DFT results

rev-vdW-DF2//r2SCAN+rVV10 predicts that the reaction [C6H15O3Si]* + Ru(tmm)(CO)3 → [C6H15O3Si]Ru(tmm)(CO)2* + CO (Ru(tmm)(CO)3 = tricarbonyl(trimethylenemethane)ruthenium) at a full inhibitor layer of trimethoxy(propyl)silane (bound by Si(nPr)(OMe)3 → SiC6H15O3* + ½ H2; 1.9 per nm²) on clean (0001) facet of Ru (1.57 nm² cell) (remark: not checked against measurements) has a reaction energy from the separated reactants to the adsorbed products of 1.08 eV. optB88-vdW//rev-vdW-DF2 gives the decomposition of surface-bound CHCCHCHCCH to surface-bound CHCCHCHCC and hydrogen adatom on Mo(111) (remark: not checked against measurements) a ΔE_rxn (species adsorbed separately) of -0.26 eV. optB88-vdW//r2SCAN+rVV10 predicts that the reaction O-H* + SiMe3Cl → O-SiMe3* + HCl (SiMe3Cl = chlorotrimethylsilane) on a-SiO2 with an OH site density of 4.1 sites/nm² (1.45 nm² cell) (remark: not checked against measurements; one patch of a glass that a learned potential made; the slab has a lower form) has a reaction energy from the separated reactants to the adsorbed products of -0.76 eV, a ΔEr for non-interacting reactants going to non-interacting products of -0.40 eV and an energy required to desorb the gaseous product of 0.36 eV. RPBE//rev-vdW-DF2 gives CCHCHC* + O* → CCHCC* + OH* on W(110) (remark: not checked against measurements) a ΔE_rxn (species adsorbed separately) of 1.34 eV.